Simulation summary

CaZrGeO₅ (No. 2)
functional: r²SCAN
ε∞: 3.64
ε_ionic: 12.3
optical index n: 1.91
linear birefringence: 0.094
below-gap reflectance: 0.097
clamped-ion polarisability: 11.9 Å³ per formula unit

AgCuGa₂O₄ (No. 187), positive charge carriers (holes)
functional: HSE06 + SOC
maximum power factor divided by relaxation time at 300 K: 25 ×10¹⁰ W/(m K² s)
maximum power factor divided by relaxation time at 600 K: 49 ×10¹⁰ W/(m K² s)
maximum power factor divided by relaxation time at 900 K: 62 ×10¹⁰ W/(m K² s)

BaCa(BO3)F (Cm)
functional: r²SCAN
total (electronic + ionic) dielectric constant: 13.0

LuCuO₃ (No. 62), at 600 K
functional: r²SCAN
cubic anharmonic force as a percentage of the harmonic force at classical thermal displacements: 22
Γ_4ph as a percentage of Γ_total for heat-carrying phonons: 10
percentage of lattice thermal conductivity from wave-like tunnelling: 12

HgBeS₂ (No. 8)
functional: r²SCAN
total (electronic + ionic) dielectric constant: 14.4

Hf₆RhSb₂ (No. 189)
functional: r²SCAN
plasma energy ħω_p along a: 1.8 eV
ħω_p,c: 5.5 eV

B2 YZn (No. 221)
functional: r²SCAN
ħω_ph at 50% of cumulative ρ(77 K): 11 meV

SrSi₆ (No. 63)
functional: r²SCAN
temperature coefficient of resistivity at 300 K: 0.39 % per K
electrical resistivity at 77 K: 3.1 uOhm cm
300 K resistivity of a 8 nm line along the most conductive of the three axes: 13 uOhm cm
current-weighted carrier mean free path ℓ (300 K): 9.2 nm
Drude momentum relaxation time at 300 K: 10 fs
electronic contribution to the thermal conductivity at 300 K (Wiedemann–Franz law): 33 W/m-K

Sm₂TiO₅ (No. 62), at 300 K
functional: r²SCAN
cubic anharmonic force as a percentage of the harmonic force at classical thermal displacements: 14
Γ_4ph as a percentage of Γ_total for heat-carrying phonons: 4
percentage of lattice thermal conductivity from wave-like tunnelling: 7

Sc₂O₂Te (No. 139), n-type conduction
functional: HSE06 + SOC
Seebeck coefficient S at T = 900 K and doping concentration 1e+18 cm⁻³: 220 μV/K
Seebeck coefficient S at T = 900 K and doping concentration 1e+19 cm⁻³: 85 μV/K
Seebeck coefficient S at T = 900 K and doping concentration 1e+20 cm⁻³: -258 μV/K
Seebeck coefficient S at T = 900 K and doping concentration 1e+21 cm⁻³: -98 μV/K

Ba₃Mg₂Cu₂Sb₄ (No. 164), at 300 K
functional: r2SCAN+rVV10
phonon frequency below which 50% of the heat is carried for a grain size of 100 nm: 59 cm⁻¹
phonon frequency below which 90% of the heat is carried for a grain size of 100 nm: 107 cm⁻¹

Sr3Y2UP6 (C2/m)
functional: r2SCAN+rVV10
one-dimensional r.m.s. amplitude of vibration of strontium atoms at 0 K: 0.041 Å
one-dimensional r.m.s. amplitude of vibration of yttrium atoms at 0 K: 0.038 Å
one-dimensional r.m.s. amplitude of vibration of uranium atoms at 0 K: 0.027 Å
one-dimensional r.m.s. amplitude of vibration of phosphorus atoms at 0 K: 0.050 Å